Relaxed structures from a DFT study of these cases:
- an O vacancy with 2 N in place of 2 O beside it near the interface of amorphous Al2O3 on ZnO(11-20)
- an O vacancy near the interface of amorphous Al2O3 on ZnO(11-20)

They can include metastable forms and reference structures, such as a clean host or a free molecule. Learned potentials proposed many of the starting structures, and made any amorphous part.

A periodic cell (Al50N2O136Zn64), relaxed in r2SCAN:
252
Lattice="11.2082 0 0 0 10.4233 0 0 0 24.4161" pbc="T T T"
Zn 7.531 2.703 0.262
O 3.949 7.17 0.529
O 9.676 1.726 0.607
Zn 3.838 5.169 0.624
O 7.569 10.058 0.593
Zn 9.561 10.196 0.589
O 7.547 4.614 0.715
Zn 1.87 2.624 0.796
O 1.878 4.633 0.774
Zn 2 7.933 0.776
Zn 7.649 7.941 0.829
O 1.999 9.832 0.805
Zn 3.749 0.08 0.933
O 3.788 2.087 0.852
Zn 9.305 5.251 0.938
O 9.482 7.284 0.857
O 6.725 2.104 2.189
Zn 1.033 0.004 2.347
Zn 6.734 0.151 2.293
Zn 10.347 2.546 2.252
O 4.731 4.673 2.301
Zn 6.637 5.233 2.256
Zn 4.831 7.832 2.262
O 4.882 9.82 2.344
O 10.389 9.785 2.345
O 1.038 1.99 2.398
Zn 4.886 2.708 2.395
O 10.409 4.543 2.383
O 1.134 7.204 2.437
O 6.686 7.229 2.366
Zn 10.487 7.832 2.444
Zn 1.034 5.252 2.475
Zn 7.611 2.661 3.849
Zn 9.478 0.022 3.946
O 9.468 1.998 3.923
O 7.582 4.633 3.921
O 3.917 7.246 3.918
O 7.612 9.829 3.9
Zn 3.91 0.021 3.956
O 3.91 2.006 3.951
Zn 2.034 2.611 3.971
O 2.026 4.589 4.012
Zn 9.454 5.206 3.998
Zn 3.872 5.27 3.959
O 9.489 7.186 4.015
Zn 7.626 7.846 3.97
Zn 2.052 7.876 4.025
O 2.037 9.843 3.974
Zn 6.707 0.033 5.533
O 6.708 2.011 5.506
Zn 10.426 2.619 5.522
Zn 6.685 5.245 5.542
Zn 1.084 0.02 5.575
O 1.085 1.995 5.579
Zn 4.846 2.644 5.563
O 4.814 4.623 5.565
O 10.425 4.596 5.599
Zn 1.078 5.23 5.614
O 1.103 7.207 5.623
O 6.705 7.223 5.601
Zn 4.841 7.847 5.559
Zn 10.437 7.824 5.615
O 4.844 9.821 5.566
O 10.43 9.802 5.554
Zn 7.647 2.615 7.13
O 7.637 4.592 7.135
O 7.645 9.815 7.147
Zn 3.903 0.025 7.171
Zn 9.514 0.003 7.178
O 3.911 2.004 7.175
O 9.514 1.98 7.153
Zn 2.042 2.624 7.17
O 2.028 4.599 7.214
Zn 3.888 5.239 7.192
Zn 9.502 5.209 7.234
O 3.917 7.218 7.194
O 9.517 7.189 7.244
Zn 2.044 7.835 7.231
Zn 7.657 7.841 7.204
O 2.041 9.808 7.174
Zn 10.455 2.618 8.748
Zn 6.697 5.248 8.727
Zn 1.093 0.001 8.781
Zn 6.723 0.003 8.773
O 1.114 1.983 8.793
O 6.739 1.979 8.768
Zn 4.885 2.635 8.767
O 4.837 4.611 8.798
Zn 1.101 5.204 8.842
O 6.742 7.225 8.849
Zn 4.872 7.852 8.798
O 4.851 9.824 8.777
O 10.449 9.756 8.783
O 10.441 4.588 8.856
O 1.135 7.184 8.868
Zn 10.461 7.774 8.863
O 9.495 1.937 10.335
Zn 2.135 2.633 10.329
O 7.611 4.637 10.309
O 2.06 9.765 10.342
Zn 3.904 0.037 10.382
O 3.999 2.024 10.406
Zn 7.653 2.68 10.365
O 2.096 4.608 10.425
Zn 2.145 7.8 10.427
O 7.659 9.728 10.369
Zn 9.504 10.385 10.38
Zn 3.974 5.223 10.457
O 9.577 7.106 10.522
O 4.02 7.206 10.451
Zn 7.704 7.751 10.468
Zn 9.5 5.087 10.553
O 1.238 1.851 11.945
Zn 10.537 2.353 11.905
O 6.786 1.97 12.033
O 10.618 4.349 12.04
O 4.886 9.811 11.964
O 10.453 9.816 12.013
Zn 1.17 10.286 12.036
Zn 6.735 10.411 11.957
Zn 4.895 2.637 12.097
O 4.889 4.653 12.134
Zn 6.83 5.149 12.141
Zn 1.196 5.166 12.12
Zn 4.93 7.814 12.111
Zn 10.512 7.782 12.083
O 1.243 7.197 12.175
O 6.867 7.241 12.301
N 8.113 4.313 13.191
O 2.569 9.491 13.182
O 3.667 1.663 13.31
O 2.452 4.208 13.332
O 9.351 1.503 13.419
Al 2.109 2.458 13.407
Al 7.821 2.544 13.435
O 3.755 6.87 13.408
Al 2.268 7.818 13.541
O 7.734 9.681 13.474
Al 4.063 10.377 13.547
Al 9.824 4.549 13.706
Al 3.961 5.101 13.699
Al 7.823 7.867 13.681
Al 9.603 9.94 13.714
N 9.683 7.913 13.889
O 0.126 5.449 14.303
O 0.675 2.774 14.372
O 11.091 0.123 14.572
O 5.302 9.959 14.626
O 6.925 1.856 14.807
O 4.912 4.107 14.817
Al 10.479 1.839 14.859
Al 10.98 7.051 14.906
O 1.229 8.083 14.989
O 9.596 3.49 15.119
Al 6.856 0.053 15.202
Al 1.31 4.287 15.345
O 7.481 7.45 15.387
O 2.828 5.518 15.573
Al 1.008 9.793 15.716
O 8.749 9.924 15.656
O 2.423 0.314 15.794
Al 6.207 3.114 15.894
O 2.428 3.047 16.118
O 6.846 4.812 16.237
Al 3.834 4.073 16.273
O 4.98 7.618 16.302
Al 8.921 8.086 16.26
Al 6.352 6.499 16.424
O 10.26 6.914 16.488
O 10.189 1.695 16.626
Al 9.96 3.461 16.838
O 0.24 4.461 16.793
Al 3.163 1.485 16.903
O 4.719 2.574 16.861
Al 3.468 6.691 16.943
O 6.456 10.382 16.975
Al 9.515 0.124 17.199
O 11.128 9.658 17.22
O 7.321 2.701 17.325
O 4.495 5.288 17.492
Al 5.06 9.102 17.559
O 1.751 6.755 17.678
O 4.009 0.057 17.883
Al 7.402 4.526 17.902
Al 0.155 5.928 17.918
O 8.774 8.741 17.88
O 7.154 6.519 18.038
O 9.171 4.4 18.146
Al 7.022 1.194 18.168
O 3.88 7.871 18.363
O 2.179 1.549 18.524
O 8.679 0.739 18.649
Al 7.565 8.007 18.922
Al 11.111 8.976 18.877
O 2.788 4.11 18.979
Al 4.504 4.47 19.082
O 10.711 7.247 19.114
Al 2.372 7.593 19.113
O 6.143 9.061 19.129
Al 2.868 0.07 19.206
Al 1.341 3.014 19.161
O 6.253 4.111 19.227
O 10.864 2.36 19.346
O 0.371 4.721 19.331
O 1.649 9.184 19.311
Al 9.978 3.937 19.735
O 6.301 1.432 19.884
Al 9.69 1.247 20.107
O 10.407 9.926 20.202
O 8.663 2.765 20.338
Al 5.742 10.219 20.427
Al 6.978 3.086 20.507
O 2.193 6.61 20.485
O 8.157 7.665 20.538
Al 9.824 6.923 20.638
Al 2.361 4.781 20.724
O 3.942 10.26 20.673
O 4.221 4.717 20.833
O 1.706 3.051 20.945
O 9.508 5.204 20.926
O 6.899 4.347 21.802
O 11.044 7.614 21.767
O 6.657 9.628 21.833
O 1.399 0.131 22.047
O 10.159 1.159 21.986
Al 10.893 9.907 21.964
Al 5.322 5.06 22.139
Al 1.624 7.092 22.139
Al 7.121 7.758 22.139
Al 1.648 1.934 22.241
O 5.48 6.819 22.17
Al 3.161 10.093 22.341
O 1.867 5.281 22.407
Al 8.658 4.915 22.508
O 2.955 8.254 22.541
O 3.318 1.564 22.722
O 8.482 6.754 22.826
O 8.801 3.288 23.141
Al 10.133 2.248 23.393
Al 4.594 7.91 23.417
O 10.161 9.204 23.441
O 0.689 2.711 23.546
O 4.653 4.161 23.534
O 6.136 1.564 23.629
O 10.325 5.31 23.617
Al 10.226 7.346 23.562
O 4.529 9.799 23.585
Al 6.373 10.154 23.6
Al 4.566 2.384 23.677
Al 0.866 5.121 23.805
O 6.405 8.242 23.82
O 0.883 7.007 23.924

A periodic cell (Al50N2O136Zn64), relaxed in r2SCAN:
252
Lattice="11.2082 0 0 0 10.4233 0 0 0 24.4161" pbc="T T T"
Zn 7.507 2.731 0.247
O 3.935 7.181 0.517
O 9.706 1.75 0.587
Zn 3.816 5.181 0.612
O 7.558 10.08 0.573
Zn 9.556 10.22 0.595
O 7.538 4.655 0.673
O 3.778 2.101 0.839
Zn 1.857 2.635 0.791
O 1.852 4.635 0.758
O 9.463 7.312 0.849
Zn 1.975 7.927 0.777
Zn 7.622 7.965 0.816
O 1.986 9.83 0.814
Zn 3.732 0.091 0.928
Zn 9.297 5.28 0.967
O 6.728 2.124 2.177
Zn 6.632 5.241 2.244
Zn 6.729 0.164 2.285
Zn 10.343 2.546 2.264
O 4.723 4.678 2.281
Zn 4.817 7.838 2.258
O 4.875 9.83 2.33
Zn 1.025 0.001 2.361
O 1.038 1.992 2.396
Zn 4.878 2.711 2.391
O 10.393 4.549 2.396
O 1.111 7.207 2.444
O 6.679 7.24 2.362
O 10.374 9.796 2.353
Zn 1.026 5.255 2.473
Zn 10.462 7.841 2.462
Zn 3.898 0.015 3.95
O 3.907 2.002 3.946
O 9.474 1.998 3.942
Zn 7.614 2.663 3.853
O 7.575 4.637 3.913
O 3.9 7.241 3.907
O 7.609 9.828 3.881
Zn 9.477 0.016 3.977
Zn 2.025 2.602 3.991
O 2.012 4.585 4.014
Zn 9.452 5.203 4.032
Zn 3.864 5.263 3.95
O 9.481 7.187 4.044
Zn 7.613 7.842 3.984
Zn 2.029 7.865 4.046
O 2.024 9.837 3.991
Zn 6.708 0.022 5.521
O 6.717 2.005 5.511
O 4.812 4.608 5.548
O 4.842 9.807 5.549
Zn 1.08 0.002 5.608
O 1.095 1.983 5.613
Zn 4.846 2.628 5.566
Zn 10.429 2.601 5.562
O 10.415 4.583 5.632
Zn 1.075 5.211 5.637
Zn 6.687 5.232 5.556
O 1.085 7.19 5.644
O 6.699 7.212 5.62
Zn 4.83 7.831 5.553
O 10.425 9.789 5.584
Zn 10.415 7.807 5.674
Zn 7.669 2.602 7.137
O 7.641 4.58 7.149
O 7.659 9.788 7.111
O 3.921 1.978 7.179
O 9.536 1.959 7.206
Zn 2.045 2.593 7.231
O 2.023 4.572 7.238
Zn 3.886 5.21 7.181
O 3.891 7.191 7.172
Zn 7.64 7.815 7.25
O 2.035 9.78 7.207
Zn 3.895 10.421 7.155
Zn 9.527 10.396 7.238
Zn 9.511 5.187 7.292
O 9.505 7.171 7.317
Zn 2.01 7.801 7.277
O 4.868 9.788 8.745
Zn 6.74 10.409 8.728
O 6.776 1.965 8.787
Zn 4.91 2.595 8.771
Zn 10.481 2.579 8.821
O 4.864 4.571 8.765
Zn 6.726 5.225 8.771
Zn 4.859 7.814 8.767
O 10.466 9.722 8.834
Zn 1.103 10.389 8.834
O 1.149 1.951 8.874
O 10.433 4.556 8.919
Zn 1.098 5.155 8.883
O 1.075 7.139 8.897
O 6.73 7.203 8.914
Zn 10.404 7.741 8.987
O 7.746 9.699 10.246
O 7.653 4.627 10.35
O 3.884 7.124 10.345
Zn 3.894 10.421 10.328
O 9.59 1.899 10.444
O 4.013 1.973 10.406
Zn 7.752 2.672 10.356
Zn 3.96 5.135 10.4
O 2.067 9.716 10.4
Zn 2.13 2.561 10.483
O 2.088 4.544 10.462
Zn 2.009 7.747 10.495
Zn 9.596 10.328 10.502
Zn 7.689 7.751 10.571
Zn 9.541 5.066 10.659
O 9.561 7.092 10.707
Zn 6.859 0.018 11.798
Zn 4.771 7.744 11.917
O 4.986 9.776 11.855
O 6.831 1.961 12.001
Zn 10.674 2.323 12.03
O 4.97 4.571 12.042
Zn 4.922 2.55 12.07
O 10.656 4.335 12.143
O 10.542 9.716 12.115
Zn 1.235 10.231 12.148
O 1.384 1.775 12.155
Zn 1.249 5.091 12.203
Zn 6.906 5.2 12.197
O 1.226 7.141 12.295
O 6.628 7.26 12.34
Zn 10.385 7.7 12.39
O 7.963 9.536 13.111
O 2.745 9.377 13.2
O 2.553 4.118 13.334
N 8.149 4.313 13.252
O 9.364 1.548 13.445
O 3.85 1.551 13.434
Al 7.834 2.548 13.406
O 3.793 6.767 13.405
Al 4.254 10.258 13.449
Al 4.066 5.008 13.54
Al 2.333 7.738 13.599
Al 2.254 2.372 13.749
Al 9.853 4.522 13.823
Al 6.948 8.276 13.794
Al 9.616 9.865 13.802
N 9.873 7.986 14.319
O 0.62 2.788 14.398
O 0.185 5.404 14.433
O 5.715 9.64 14.363
O 11.128 0.135 14.607
O 6.8 1.933 14.754
O 4.942 4.212 14.834
Al 10.446 1.822 14.909
Al 11.185 7.005 15.114
O 1.431 8.045 15.128
Al 6.875 0.24 15.323
O 9.61 3.507 15.272
O 7.307 7.424 15.322
Al 1.267 4.234 15.423
O 8.605 10.225 15.481
Al 1.035 9.779 15.731
O 2.477 0.291 15.755
O 2.563 2.924 15.778
O 2.686 5.47 15.753
Al 6.226 3.2 15.905
Al 8.949 7.751 15.999
Al 3.821 4.117 16.237
O 6.885 4.844 16.251
O 4.873 7.691 16.301
Al 6.205 6.475 16.462
O 10.307 6.654 16.603
O 10.198 1.601 16.674
Al 3.205 1.47 16.863
O 4.715 2.654 16.901
O 6.318 0.072 16.972
Al 9.997 3.34 16.984
O 0.387 4.219 17.021
Al 3.377 6.709 16.978
Al 9.441 10.419 17.101
O 11.116 9.589 17.198
O 7.363 2.716 17.315
O 4.571 5.372 17.433
O 8.684 8.684 17.531
Al 5.005 9.085 17.615
O 1.695 6.802 17.767
O 3.968 0.057 17.891
Al 7.446 4.581 17.909
Al 0.121 5.904 18.004
O 7.125 6.534 18.025
Al 7.019 1.23 18.18
O 9.211 4.439 18.192
O 2.157 1.601 18.415
O 3.886 7.85 18.427
O 8.646 0.633 18.615
O 2.78 4.17 18.83
Al 7.606 8.052 18.804
Al 11.141 8.983 18.876
Al 1.308 3.08 19.02
Al 4.505 4.502 19.025
O 10.644 7.288 19.146
O 6.167 9.103 19.085
Al 2.834 0.154 19.211
O 6.257 4.134 19.202
Al 2.374 7.645 19.17
O 10.819 2.417 19.251
O 1.655 9.24 19.324
O 0.397 4.778 19.479
Al 9.964 3.966 19.794
O 6.286 1.462 19.874
Al 9.681 1.248 20.038
O 10.415 9.952 20.174
O 8.643 2.755 20.304
Al 5.733 10.244 20.405
Al 6.963 3.115 20.5
O 2.182 6.649 20.513
O 8.135 7.735 20.464
Al 2.264 4.806 20.643
Al 9.765 6.959 20.677
O 3.929 10.303 20.659
O 1.734 3.018 20.82
O 4.163 4.731 20.766
O 9.45 5.227 20.945
O 6.854 4.37 21.791
O 11.024 7.637 21.777
O 6.635 9.655 21.813
O 10.165 1.197 21.942
O 1.388 0.169 22.024
Al 10.886 9.94 21.951
Al 5.262 5.082 22.085
O 5.448 6.845 22.136
Al 7.09 7.795 22.091
Al 1.64 1.983 22.185
Al 1.596 7.089 22.16
Al 3.141 10.12 22.335
O 1.792 5.256 22.358
Al 8.618 4.944 22.54
O 2.924 8.278 22.544
O 3.293 1.595 22.709
O 8.478 6.814 22.765
O 8.762 3.287 23.11
Al 10.116 2.272 23.362
Al 4.573 7.929 23.405
O 10.167 9.243 23.438
O 0.672 2.796 23.484
O 4.609 4.187 23.496
O 6.115 1.588 23.615
O 10.274 5.322 23.618
Al 10.221 7.378 23.562
O 4.512 9.822 23.571
Al 6.355 10.177 23.586
Al 4.545 2.41 23.661
Al 0.819 5.061 23.773
O 6.387 8.26 23.793
O 0.866 6.983 23.923

A periodic cell (Al50N2O136Zn64), relaxed in r2SCAN:
252
Lattice="11.2082 0 0 0 10.4233 0 0 0 24.4161" pbc="T T T"
Zn 7.511 2.718 0.247
O 3.934 7.179 0.53
O 9.721 1.736 0.585
Zn 3.831 5.178 0.611
O 7.566 10.071 0.58
Zn 9.563 10.212 0.589
O 7.546 4.632 0.697
O 3.784 2.09 0.835
Zn 1.871 2.635 0.784
O 1.874 4.637 0.752
Zn 1.981 7.931 0.764
Zn 7.647 7.951 0.822
O 1.988 9.83 0.815
Zn 3.735 0.084 0.924
O 9.485 7.303 0.861
Zn 9.302 5.272 0.954
O 6.727 2.115 2.17
Zn 10.354 2.556 2.241
Zn 6.635 5.247 2.244
Zn 6.732 0.158 2.288
O 4.73 4.681 2.286
Zn 4.827 7.843 2.256
O 4.878 9.833 2.336
O 10.382 9.801 2.349
Zn 1.03 0.013 2.354
O 1.046 2 2.387
Zn 4.883 2.713 2.378
O 10.413 4.552 2.381
O 1.132 7.213 2.441
O 6.685 7.242 2.366
Zn 10.489 7.849 2.447
Zn 1.04 5.262 2.455
Zn 7.609 2.672 3.835
O 3.914 2.015 3.94
O 9.467 2.009 3.905
O 7.582 4.645 3.911
Zn 3.878 5.28 3.95
O 3.923 7.257 3.922
O 7.604 9.842 3.903
Zn 3.911 0.029 3.957
Zn 9.472 0.033 3.952
Zn 2.039 2.621 3.964
O 2.032 4.6 3.996
Zn 9.456 5.22 3.99
O 9.486 7.199 4.014
Zn 2.057 7.887 4.024
Zn 7.621 7.857 3.976
O 2.036 9.854 3.983
Zn 6.706 0.04 5.545
O 6.709 2.019 5.491
Zn 10.431 2.629 5.498
Zn 6.691 5.259 5.536
Zn 1.083 0.031 5.586
O 1.091 2.008 5.576
Zn 4.846 2.652 5.554
O 4.822 4.633 5.557
O 10.436 4.606 5.581
Zn 1.089 5.243 5.601
O 1.11 7.221 5.627
O 6.71 7.236 5.616
Zn 10.442 7.839 5.607
Zn 4.843 7.859 5.569
O 4.839 9.834 5.574
O 10.426 9.817 5.562
O 9.507 1.988 7.118
Zn 7.643 2.624 7.114
O 7.642 4.605 7.134
Zn 3.9 0.036 7.185
Zn 9.505 0.012 7.192
O 3.916 2.018 7.168
Zn 2.049 2.636 7.17
O 2.046 4.612 7.199
Zn 9.509 5.224 7.207
Zn 3.906 5.25 7.188
O 3.93 7.23 7.212
O 9.518 7.201 7.228
Zn 2.054 7.848 7.236
Zn 7.655 7.847 7.233
O 2.035 9.822 7.189
O 7.634 9.822 7.169
O 6.725 1.977 8.743
Zn 10.471 2.619 8.695
Zn 6.718 5.272 8.728
Zn 1.088 0.013 8.801
O 1.127 1.996 8.797
Zn 4.876 2.649 8.767
O 4.857 4.632 8.805
O 10.465 4.589 8.812
Zn 1.12 5.221 8.824
Zn 10.47 7.801 8.838
Zn 4.88 7.859 8.829
O 4.83 9.83 8.798
O 10.436 9.777 8.803
Zn 6.705 10.42 8.799
O 1.146 7.202 8.876
O 6.757 7.243 8.899
O 9.511 1.909 10.262
Zn 7.679 2.62 10.317
O 7.675 4.588 10.281
Zn 3.891 0.018 10.422
O 3.995 2.011 10.393
Zn 2.136 2.623 10.362
O 2.095 4.605 10.408
Zn 3.946 5.275 10.431
Zn 2.148 7.839 10.444
O 2.021 9.8 10.39
O 7.616 9.789 10.435
Zn 9.501 10.354 10.442
Zn 9.546 5.144 10.482
O 9.543 7.131 10.456
O 4.033 7.253 10.502
Zn 7.674 7.808 10.57
Zn 10.59 2.427 11.764
Zn 6.789 5.108 11.946
O 1.234 1.867 11.991
O 10.597 4.43 12.012
O 4.932 9.864 12.009
Zn 6.791 0.118 12.053
O 6.787 2.236 12.067
Zn 4.834 2.648 12.08
O 4.878 4.667 12.092
Zn 1.208 5.171 12.113
Zn 10.487 7.693 12.051
O 10.356 9.726 12.091
Zn 1.054 10.295 12.091
O 1.236 7.188 12.158
Zn 4.992 7.845 12.194
O 6.877 7.173 12.341
O 2.536 9.498 13.155
O 3.633 1.696 13.306
O 9.386 2.226 13.294
O 2.462 4.221 13.305
N 8.085 4.794 13.396
O 3.725 6.888 13.43
Al 2.076 2.487 13.502
Al 7.735 2.889 13.493
Al 2.227 7.832 13.531
Al 4.003 10.412 13.532
Al 3.966 5.119 13.64
O 7.803 10.19 13.619
Al 9.922 4.4 13.744
Al 7.97 6.67 13.766
N 9.607 7.622 13.812
Al 9.473 9.57 13.865
O 0.587 2.822 14.4
O 0.174 5.386 14.369
O 10.922 0.152 14.486
O 5.178 10.089 14.705
Al 10.349 1.887 14.811
O 6.897 2.038 14.815
O 4.915 4.24 14.831
Al 10.955 6.979 14.924
O 1.126 8.121 14.944
Al 6.772 0.192 15.08
O 9.545 3.61 15.301
Al 1.27 4.281 15.424
O 7.483 7.135 15.435
O 2.312 0.35 15.724
O 2.742 5.534 15.665
O 8.927 9.532 15.677
Al 0.882 9.841 15.67
O 2.486 3.018 15.942
Al 6.209 3.124 16.032
Al 3.819 4.129 16.25
O 6.829 4.76 16.346
O 4.968 7.65 16.282
Al 8.827 7.861 16.369
Al 6.221 6.402 16.519
O 10.276 6.808 16.532
O 10.02 1.583 16.553
Al 3.146 1.486 16.814
O 6.568 0.004 16.891
O 4.691 2.641 16.899
Al 3.424 6.736 16.948
Al 9.959 3.348 16.978
O 0.312 4.315 16.966
Al 9.465 10.378 17.178
O 11.149 9.654 17.251
O 7.358 2.689 17.423
O 4.538 5.368 17.475
Al 5.074 9.129 17.477
O 1.728 6.787 17.721
O 4.022 0.087 17.783
O 8.749 8.653 17.94
Al 7.436 4.529 17.981
Al 0.149 5.917 17.966
O 7.108 6.504 18.103
Al 7.075 1.154 18.192
O 9.205 4.449 18.212
O 3.875 7.928 18.34
O 2.173 1.556 18.429
O 8.708 0.662 18.659
O 2.775 4.129 18.861
Al 11.144 8.979 18.896
Al 7.513 7.996 18.971
Al 2.893 0.096 19.136
Al 1.336 3.021 19.055
Al 4.491 4.474 19.055
O 10.71 7.256 19.146
Al 2.392 7.639 19.129
O 6.136 9.123 19.078
O 10.825 2.41 19.192
O 6.235 4.11 19.257
O 1.672 9.225 19.322
O 0.419 4.765 19.465
Al 9.989 3.97 19.789
O 6.326 1.425 19.894
Al 9.718 1.253 20.061
O 10.441 9.942 20.21
O 8.68 2.762 20.335
Al 5.736 10.23 20.424
Al 6.984 3.077 20.521
O 2.204 6.651 20.486
Al 2.242 4.802 20.628
O 8.121 7.668 20.576
O 3.936 10.286 20.632
Al 9.8 6.94 20.655
O 1.701 3.002 20.845
O 4.147 4.727 20.789
O 9.471 5.223 20.959
O 6.862 4.344 21.808
O 11.024 7.611 21.781
O 6.629 9.622 21.832
O 10.204 1.208 21.952
Al 10.901 9.937 21.971
O 1.399 0.148 22.062
Al 5.265 5.06 22.092
Al 1.606 7.085 22.138
Al 1.647 1.959 22.2
O 5.453 6.821 22.169
Al 7.093 7.753 22.165
O 1.786 5.259 22.34
Al 3.153 10.107 22.314
Al 8.62 4.929 22.545
O 2.936 8.264 22.536
O 3.313 1.585 22.691
O 8.454 6.765 22.863
O 8.772 3.279 23.128
Al 10.137 2.278 23.372
Al 4.568 7.919 23.414
O 10.164 9.224 23.439
O 0.694 2.787 23.501
O 4.619 4.172 23.509
O 6.123 1.574 23.616
O 10.296 5.304 23.626
Al 10.227 7.354 23.566
O 4.51 9.814 23.57
Al 6.355 10.163 23.596
Al 4.553 2.396 23.657
Al 0.839 5.066 23.77
O 6.374 8.252 23.832
O 0.879 6.981 23.918
